Computed values

- free-standing (110)-cut membrane of rutile-structured TiO2 (P42/mnm) comprising 6 cationic layers, 2×1, bare, 1 La for Ti and 1 interstitial H per cell (38 Å²), dopants in the topmost cation layer: PBEsol on r²SCAN+rVV10 geometries (remark: not checked against measurements) solution energy (taking up hexagonal La2O3 and H2O and giving off rutile TiO2) -0.224 eV per La, ΔE_vac(doped) − ΔE_vac(undoped) with ΔE_vac taken as dopant-side face minus far face -2.60 eV
- layer-doped Pca21 ZrO2 (Al cation fraction 6.25%, adjacent cation planes parallel to the ab plane filled in succession, charge compensated by vacancies on 1.56% of the O sublattice), Zr30Al2O63 supercell, cell shape and volume relaxed to zero stress: DFT (r2SCAN) (remark: not checked against measurements) bulk modulus (Voigt–Reuss–Hill average) 180 GPa, Hill shear modulus, G_H 89 GPa
- model 3 of the SiO2/Si(001) interface, Si atom (bonded to 1 H at 1.49 Å and 3 Si at 2.27 to 2.36 Å; bonded to the added H; 2.0 Å into the Si from the interface) at a Si vacancy with added 2 H (charge +2; 2.9 Å into the Si from the interface) in a stack: HSE06 ΔSCF (remark: atoms' shifts narrowly missed their lab check; one small model of the interface; atoms move off their sites; the frozen core made Si's shifts 12% too large in test molecules) ΔBE (Si 2p, same atom, with defect minus without) 0.18 eV
- Ga-Zn-O in the amorphous phase (Ga:Zn at. ratio 1:5), Zn atom (bonded to 4 O; 2.97 Å from the defect) at interstitial H (charge -1; as a hydroxyl; nearest metals Zn at 2.3 Å, Zn at 2.3 Å, Ga at 2.4 Å, Zn at 2.4 Å and Zn at 2.6 Å): DFT (r2SCAN) (remark: not checked against measurements; a learned potential made the glass; it may ionize in a larger cell; metals trap two of the electrons, and in HSE06 such forms are almost never as stable as charge +1; without the cell's charged background, about 0.2 eV higher per unit of positive charge; with the core hole its sign may differ) Zn 1s XPS binding energy shift (initial-state approximation) referenced to the mean of all Zn sites in the defect-free film 0.23 eV, Zn 1s binding energy shift in the initial-state approximation, relative to the same atom without the defect 0.03 eV
- reaction HfI4* + SiI3* → HfI3* + SiI4* on Si-terminated HfSi(210) (axes b < c < a): optB88-vdW//rev-vdW-DF2 (remark: this method puts whole depositions too far uphill; an adsorbate has partly split; a pose with a barely broken bond is lower) reaction energy for separately adsorbed reactants and products 0.57 eV
- the reaction CHCHCHCHCCH2C* + O* → CHCCHCHCCH2C* + OH* on Ir(100): optB88-vdW//rev-vdW-DF2 (remark: not checked against measurements) reaction energy for separately adsorbed reactants and products -0.73 eV
- Ga-Zn-O in the amorphous phase (Ga:Zn at. ratio 2:1), O atom (neighbours Ga at 1.91 Å (which has 3 O), Zn at 1.94 Å (4 O), Zn at 2.11 Å (4 O), Zn at 2.13 Å (4 O); 2.37 Å from the defect) at an O vacancy (charge 0; the missing O was bonded to 2 Ga and 1 Zn; nearest metals Ga at 1.4 Å, Ga at 1.5 Å, Zn at 2.1 Å, Zn at 3.1 Å and Ga at 3.1 Å): LAK on r²SCAN geometries (remark: such values missed their lab check; a learned potential made the glass) nuclear quadrupole coupling constant C_Q of ¹⁷O 1.97 MHz, EFG asymmetry parameter η 0.86
- dizinc stannate (space group P4_122), Pt at the Sn position, μ_i = μ_i(pure element) for every species: r²SCAN with HSE06 band edges (remark: not checked against measurements) defect formation enthalpy with the Fermi energy at midgap 3.43 eV, preferred defect charge q with the electron chemical potential at mid-gap 0.00 e
- hydroxylated m-HfO2(001) at a bridging OH coverage of 7.6 nm⁻², C atom (in C7H12HfNO; bonded to 3 H and N; one of 2 alike) of the adsorbed product of the step O-Hf(C5H5)(NMe2)2* + H2O → O-Hf(C5H5)(NMe2)(OH)* + HNMe2 (earlier: HfCp(NMe2)3 binds at O-H and loses NMe2 as HNMe2), coverage 0.95 × 10¹⁴ cm⁻²: PBEsol ΔSCF on r²SCAN+rVV10 geometries (remark: its lab check passed, but had no case like this; the product may have lower forms) C 1s BE (vs. E_vac of the adsorbate-free surface, one-point calibration to experiment) 290.32 eV
- atomic I adsorbed on Al-terminated θ-CuAl2(001) precovered with 6.2 C2H5 per nm², 1.46 nm² cell: rev-vdW-DF2 (remark: the surface itself rearranges; the layer has a lower arrangement that the search missed) net atoms-in-molecules (AIM) charge of the adsorbate -0.60 e, ΔΦ_ads 0.18 eV, highest harmonic vibrational frequency of the adsorbate 103 1/cm
- dinickel silicide (space group Pnma), Be impurity, rich limits from the elemental reference phases or the onset of spontaneous vacancy formation, neglecting secondary compound phases: optB86b-vdW on r²SCAN geometries (remark: the same calculation in r2SCAN missed its lab check) equilibrium activation energy for diffusion by the Ni vacancy mechanism, relative to its most stable site (Ni-rich limit) 4.26 eV, equilibrium activation energy for diffusion by the Ni vacancy mechanism, relative to its most stable site (Si-rich limit) 1.35 eV
- Ti(0001) (clean surface), ordered monolayer of the thiol C18H38S (R-SH → RS* + ½ H2, R = octadecyl), 2-molecule cell, 3.85 molecules/nm²: optB88-vdW on rev-vdW-DF2 geometries (remark: not checked against measurements; r2SCAN+rVV10's magnetism here may be an artefact; noisy by about 0.05 eV) WF of the uncoated surface 4.58 eV
- titanium diboride (space group P6/mmm), V_Ti–N complex, relative to the defect-free crystal, N adjacent to 2 B, NH3 as N source and H2 as by-product, pure Ti as reservoir for the removed Ti: PBEsol on rescaled r²SCAN geometries (remark: not checked against measurements) dissolution energy neglecting zero-point vibrations 9.11 eV, E_sol incl. r2SCAN ZPE 8.69 eV
- bixbyite In2O3 (space group Ia-3), Co on In's site, on the In site with 6 O neighbours at a mean 2.18 Å, net spin 3 μB at charge +1 and 4 μB at charge 0, in a metastable form at charge +1: hybrid DFT (HSE06) (remark: such values missed their lab check) emission FWHM at 0 K for electron capture in charge state +1 0.54 eV
- gaseous Y(SiH3)Cl2, name: dichloro(silyl)yttrium: G0W0@ωB97X-D3(BJ)//ωB97X-D3(BJ) (remark: not checked against measurements) ionisation energy of occupied level 1, counted from the highest, degenerate levels grouped 9.0 eV, ionisation energy of occupied level 2, counted from the highest, degenerate levels grouped 11.9 eV, ionisation energy of occupied level 3, counted from the highest, degenerate levels grouped 12.0 eV, ionisation energy of occupied level 4, counted from the highest, degenerate levels grouped 12.0 eV, ionisation energy of occupied level 5, counted from the highest, degenerate levels grouped 12.1 eV, ionisation energy of occupied level 6, counted from the highest, degenerate levels grouped 12.5 eV
- the sixth intermediate in the aqueous cleavage of the Si-N bond of SiF3-NHSi(OH)3 (a cluster model of silicon nitride) by water (helped by H3PO4), 3 further explicit waters, etchant at 1 mol/L, associative path; at this point: adduct: B3LYP-D4/C-PCM Si-N bond distance (bond to the leaving group) 2.008 Å, Si–O distance to the incoming group 1.636 Å, angle between the newly bound group and the leaving group at the reaction center 93 deg
- amorphous SiO_x network with stoichiometry x = 1.5 (represented by Si44O66), reaction Si-Si + HCl → Si-Cl + H-Si of one molecule with one Si-Si bond, one site selected for a low-lying transition state, d(Si–Si) = 2.38 Å, attacked Si with 3 O and 1 Si neighbors, leaving Si with 2 O and 2 Si, ∠ at the latter = 108°, 108° and 115° from this bond: rev-vdW-DF2 on r²SCAN+rVV10 geometries (remark: not checked against measurements; the glass is a bond-switching model) energy of the unreacted molecule adjacent to the bond vs. the isolated molecule and guest-free glass -0.35 eV
- bare (010) surface of NiSi (space group Pnma, b < a and b < c), Ta atom (in C8H24N4Ta; bonded to 4 N, and to 2 Ni of the surface) of reacted Ta(NMe2)5 (split into C8H24N4Ta (on Ni and Si) and C2H6N (on Ni and Si)), coverage 0.44 × 10¹⁴ cm⁻²: RPBE ΔSCF on r²SCAN+rVV10 geometries (remark: not checked against measurements; the thin slab distorts; the surface is metastable, as it has a lower form; other products may be lower; less sure for a transition metal in a compound) core-level Ta 4f7/2 binding-energy shift (relative to Ta bonded to 5 N in gaseous Ta(NMe2)5, after adding the adsorbate-free surface's work function) -0.40 eV
- amorphous mixed oxide of indium, gallium and zinc in the atomic proportions 2:1:2, O atom (bonded to 3 In and 1 Ga; 3.96 Å from the defect) at interstitial H (charge -1; as a hydroxyl; nearest metals In at 2.7 Å, Zn at 2.7 Å, Zn at 2.7 Å, Ga at 2.9 Å and Zn at 3.0 Å): LAK on r²SCAN geometries (remark: such values missed their lab check; a learned potential made the glass; metals trap two of the electrons, and in HSE06 such forms are almost never as stable as charge +1; includes a lasting rearrangement of the glass) nuclear quadrupole coupling constant C_Q of ¹⁷O 2.93 MHz
- surface reaction CCCHO* + O* ⟶ CCCO* + OH* on the Rh(100) slab: rev-vdW-DF2 r(C···H) of the scissile bond in the transition structure 1.39 Å, hydrogen-oxygen distance in the activated complex (bond being formed) 1.19 Å, TS imaginary mode frequency with a frozen slab (absolute value) 1287 1/cm, q_Bader(ads) at the TS -1.04 e, zero-point energy contribution to the forward activation barrier -0.15 eV
- P on Ge's site with added H near the interface of GeO2 on Ge(001), 3.6 Å into the Ge from interface 1: hybrid DFT (HSE06) (remark: one site in one model; not checked against measurements) energy required to remove the H atom to a free neutral atom at fixed defect charge +1 1.09 eV, energy required to remove the H atom to a free neutral atom at fixed defect charge 0 1.93 eV, energy required to remove H as a free atom with E_F at the top of the Ge valence band 1.32 eV, binding energy E_b with respect to a free H atom (E_F at Ge mid-gap, E_b > 0 if bound) 1.66 eV, E_b vs. free H atom (E_F = E_C of Ge, positive if bound) 1.74 eV
- wurtzite gallium mononitride (space group P6_3mc), Cd at the Ga position neighboring Si at the Ga position, charge 0, C1 symmetry, local vibrational mode: the 10th highest of 10 found about its light atoms, in a phonon gap: DFT (r2SCAN) (remark: the defect has a further local mode, which wasn't calculated) fractional contribution of the defect's silicon atom to the kinetic energy of the mode 0.40, KE(N)/KE(mode) for N at 1.78 Å from defect Si (higher ratio of 2 such atoms) 0.12, modal KE fraction (N neighbour, 1.73 Å from defect Si) 0.09, fraction of the mode's kinetic energy on an N atom 1.78 Å from the defect's Si (smaller fraction of 2 such atoms) 0.06, modal KE fraction (N neighbour, 1.79 Å from defect Si) 0.05, angle between the c axis and the displacement of the defect Si atom 71 deg
- gaseous YbC13F18H13O5, the monomer of Yb2(dme)2(C3HF6O)6 (C3HF6O has SMILES [O-]C(C(F)(F)F)C(F)(F)F), from the crystal with space group P21/c, 2 formula units per primitive cell, an ordered model of a disordered crystal: rev-vdW-DF2 net dipole moment 8.37 D
- breaking of the Ge-O bond in a cluster model of GeO2, Ge(OGeH3)(OH)2-OGeH3, on reaction with HF2⁻ in the aqueous phase, 3 extra explicit H2O, [etchant] = 1 M, associative pathway: LC-ωPBE-D3(BJ)/SMD//B3LYP-D4 (remark: this method missed its lab check) activation free energy at 25 °C (largest rise from the reactants or any earlier minimum) 39.4 kJ mol⁻¹, decadic logarithm of the Eyring–Polanyi rate per bond in s⁻¹ at 25 °C with etchant at 1 mol dm⁻³ 5.9